First-principles data

* Rh3PtAl4 [#47], P = 6 GPa: PBEsol+DMFT largest lasting moment of a d shell in the paramagnet 0.026 μB, largest instantaneous moment of a d shell 1.109 μB, mass enhancement of the quasiparticles 1.051
* Zr2TiPt [#123], same cell size and shape as Zr2TiNi: PBEsol+DMFT largest lasting moment of a d shell in the paramagnet 0.163 μB, largest instantaneous moment of a d shell 1.651 μB, mass enhancement of the quasiparticles 1.069